Compound; Space group; Case; Theory; Remark; Result
Sr2V2O7; C2/m; Ni on V's site; r²SCAN with HSE06 band edges; -; luminescence band width at 300 K for capture of an electron by the defect with charge 0 0.56 eV
Cd0.1Zn0.9SnAs2; I-42d, no. 122; disordered solid solution; r²SCAN+rVV10; -; atomic volume 25.3 Å³/atom
Ba2Ge; Pnma, no. 62; arsenic substituting for germanium (As_Ge); r²SCAN with HSE06 band edges; further charges may be stable; "(1+/0) CTL above the VBM 0.31 eV; donor ionization energy (1+/0) 0.00 eV"
YRhGa (001) surface; Pnma, no. 62; top layer Y, then Rh; DFT (r2SCAN); -; γ_surf 1.59 J/m2
C2H4K2N2O5; P2_1/c, no. 14; potassium-site vacancy (V_K), site multiplicity 4, Wyckoff letter e, coordinates 0.19 0.74 0.22; r²SCAN+rVV10 with HSE06 band edges; further charges may be stable; "acceptor ionization energy (0/1−) 1.76 eV; (0/1−) CTL below the CBM 2.75 eV"
ScCoSm2O6; P21/c; magnesium at the samarium position; r²SCAN with HSE06 band edges; "further charges may be stable; 4f levels left out"; "acceptor ionization energy (0/1−) 0.67 eV; (0/1−) CTL below the CBM 3.63 eV"
Sr10(PO4)6S (0001) surface; P-3, no. 147; top layer Sr, then 3 O; DFT (r2SCAN); -; outward relaxation of surface Sr atoms relative to the slab center -0.15 Å
InGaZnO4; P2/m; F on O's site, an ordered alloy; hybrid DFT (HSE06); -; defect magnetic moment μ in the q = +1 state 0 Bohr magnetons
Heusler ScNi2In; -; neutral scandium-site vacancy (V_Sc), Sc-rich conditions; DFT (r2SCAN); -; E_f (unrelaxed) 3.72 eV
SrCuSbOSe2; P2_1/m, no. 11; self-localized hole; DFT (r2SCAN); no self-trapped carrier was found; polaron binding energy 0.00 eV
Cu6Zn3Sn3Se4S8; Cm; (010) surface, ending in Zn3Sn3Se4S2 over Cu6S6, from the bulk band edges; DFT (r2SCAN); -; ionisation energy 5.35 eV
PrTi2Al20 (111) surface; Fd-3m, no. 227; top layer Pr, then 3 Al; DFT (r2SCAN); -; work function φ 3.82 eV
Rb2In3 (102) surface; I4/mmm, no. 139; top layer RbIn2, then Rb2In2; DFT (r2SCAN); -; direction-averaged surface stress (tensile positive) 0.1 N/m
monoclinic ZrO2; P21/c; F on O's site next to interstitial F; PBE0; "F_O–F_i can rearrange into a lower defect; the host may rearrange around F_i(0); F_i can rearrange into a lower defect"; binding energy for F_O^1+ + F_i^0 ⇌ (F_O–F_i)^1+ (> 0 is attractive) 0.06 eV
UCu2Ge2; I4/mmm; (103) surface, ending in Cu over Ge; DFT (r2SCAN); -; atom-projected moment m of the U atoms closest to the surface 2.46 Bohr magnetons
MgNiO2 (210) surface; P4/mmm, no. 123; top layer MgO, then NiO, from the bulk band edges; r²SCAN+U; -; conduction band minimum below the vacuum level 1.47 eV
HgBeSe2 (110) surface; I-42d, no. 122; top layer Se, then HgBe; DFT (r2SCAN); -; outward relaxation of surface Se atoms relative to the slab center 0.14 Å
Hf5TiN6 (001) surface; C2/m, no. 12; top layer half a layer of Hf, then 3 N; DFT (r2SCAN); -; γ_surf 2.93 J/m2
BaCuSn2 (110) surface; Cmcm, no. 63; top layer Ba, then Sn; DFT (r2SCAN); -; γ_surf 0.60 J/m2
ZnBeSi2N4; I-4, no. 82; aluminum substituting for silicon (Al_Si), Wyckoff position 2d (0, 0.5, 0.75), growth conditions most favorable for the defect; r²SCAN with HSE06 band edges; further charges may be stable; "ΔE_f(q = 0) with the Fermi energy at the VBM 2.49 eV; ΔE_f(q = -1) with the Fermi energy at the VBM 3.38 eV"
ordered Cd0.5Zn0.5S; Pna2_1, no. 33; sulfur-site vacancy (V_S), Wyckoff site 4a, x = 0.1, y = 0.14, z = 0.61; r²SCAN with HSE06 band edges; further charges may be stable; luminescence band width at 300 K for capture of an electron by the defect with charge +1 0.53 eV
stannite copper cadmium germanium selenide (001) surface; -; top layer half a layer of Cu, then 2 Se; DFT (r2SCAN); -; γ_surf 0.31 J/m2
thiospinel CoRh2S4; Fd-3m; (311) surface, ending in 3 S over S, from the bulk band edges; DFT (r2SCAN); -; ionisation energy 5.58 eV
Sr3YMg4 (100) surface; P4/mmm, no. 123; top layer half a layer of Mg, then Sr3Y; DFT (r2SCAN); -; γ_surf 0.72 J/m2
TbZn3 (001) surface; Pnma, no. 62; top layer Tb, then Zn; DFT (r2SCAN); -; direction-averaged surface stress (tensile positive) 0.6 N/m
BeCdGe2P4; I-4; (001) surface, ending in half a plane of P over CdGe, from the bulk band edges; DFT (r2SCAN); -; conduction band minimum below the vacuum level 4.25 eV
BaNi9P5; P63/mmc; (0001) surface, ending in Ba over P; DFT (r2SCAN); -; work function φ 2.34 eV
BaPdPtSn2 (100) surface; P4/nmm, no. 129; top layer BaPdPtSn2, then BaPdPtSn2; DFT (r2SCAN); -; "outward relaxation of surface Ba atoms relative to the slab center 0.02 Å; outward relaxation of surface Pd atoms relative to the slab center -0.30 Å; outward relaxation of surface Pt atoms relative to the slab center -0.19 Å"
Sn3Te4 (01-12) surface; R-3m, no. 166; top layer 2 Te, then Sn and, on the other side, top layer Sn, then 2 Te; r²SCAN+rVV10; -; "mean surface excess energy per unit area 0.44 J/m2; directionally averaged mean tensile surface stress f 0.4 N/m"
GdV0.5Al0.5O3; Pnma; random alloy; r²SCAN+U; -; atomic volume 11.0 Å³/atom
Ag2BeGeS4; I-4, no. 82; sulfur-site vacancy (V_S); hybrid DFT (HSE06); -; "(2+/0) CTL above the VBM 0.54 eV; (2+/0) CTL below the CBM 2.12 eV"
calcium fluoride; Fm-3m, no. 225; yttrium substituting for calcium paired with a calcium-site vacancy (Y_Ca–V_Ca); hybrid DFT (HSE06); "the host may rearrange around Y_Ca–v_Ca(+1); the host may rearrange around v_Ca(0)"; binding energy for Y_Ca^1+ + V_Ca^0 ⇌ (Y_Ca–V_Ca)^1+ (> 0 is attractive) 0.37 eV